Simulation summary

[DFT-HSE06] glassy O0.6667Ti0.3333, C dopant on an O site (C_O), mean of the individual site values (remark: this method missed its lab check; a learned potential made the glass): vertical CTL (-2 → -1) vs. VBM = 1.76 eV, vertical transition level (-2 → -1), depth below the conduction band minimum = 2.48 eV
[r2SCAN with HSE06's shift] amorphous Ge25As22Se53 (remark: a learned potential made the glass): refractive index at a wavelength of 1550 nm = 2.824
[r2SCAN+rVV10] glassy La0.6Ti0.25Zr0.1Ta0.05O1.725 (remark: a learned potential made the glass; this method failed its lab check; its conductivities tend to be low): Allen-Feldman thermal conductivity at room temperature = 0.751 W/(m·K), thermal diffusivity (300 K) = 0.337 mm²/s
[r2SCAN+rVV10] glassy B43C28N29 (density 3.231 g/cm³) (remark: a learned potential made the glass): Young's modulus = 645.296 GPa, average CN = 3.968, mean bond length = 1.564 Å, formation energy per atom = -0.229 eV/atom, hydrostatic pressure = 21.042 GPa
[r2SCAN+rVV10] glassy Ge20S49Sb26Se5 (remark: a learned potential made the glass): density ρ = 3.95 g/cc
[r2SCAN+rVV10] glassy Ta0.48Al0.27Hf0.25O2.105 (remark: a learned potential made the glass; this method failed its lab check; its conductivities tend to be low): thermal conductivity at 600 K from Allen-Feldman theory = 0.878 W/(m·K)
[r2SCAN+rVV10] amorphous SiTe (remark: a learned potential made the glass): clamped-ion relative permittivity = 9.86, static dielectric constant = 14.2
[DFT-HSE06] amorphous Si4O5N2, N on O's site, mean over sites (remark: this method missed its lab check in oxides; a learned potential made the glass; HSE06 spreads holes too much in silica; only 1 of 6 sites gave a value): vertical CTL (0 → +1) vs. VBM = -0.55 eV, vertical transition level (0 → +1), depth below the conduction band minimum = 6.25 eV
[r2SCAN+rVV10] amorphous Bi65Ta22W13 oxide (remark: a learned potential made the glass): site-averaged Bi Born charge = 4.24 e, site-averaged O Born charge = -2.48 e, site-averaged Ta Born charge = 5.94 e, site-averaged W Born charge = 5.42 e
[r2SCAN+rVV10] glassy As18Ga6Ge14Se62 (remark: a learned potential made the glass): site-averaged As Born charge = 1.63 e, site-averaged Ga Born charge = 2.42 e, site-averaged Ge Born charge = 2.46 e, site-averaged Se Born charge = -1.26 e
[DFT-HSE06] glassy Si0.72Al0.28O1.86 (remark: a learned potential made the glass): theoretical electronic gap counting tail states = 6.023 eV
[r2SCAN+rVV10] glassy Ge0.84Al0.16O1.92 (remark: a learned potential made the glass; this method failed its lab check; its conductivities tend to be low): thermal conductivity at 100 K from Allen-Feldman theory = 0.380 W/(m·K), thermal conductivity at 150 K from Allen-Feldman theory = 0.485 W/(m·K), thermal conductivity at 200 K from Allen-Feldman theory = 0.549 W/(m·K), thermal conductivity at 250 K from Allen-Feldman theory = 0.592 W/(m·K), thermal conductivity at 400 K from Allen-Feldman theory = 0.664 W/(m·K), thermal conductivity at 500 K from Allen-Feldman theory = 0.689 W/(m·K)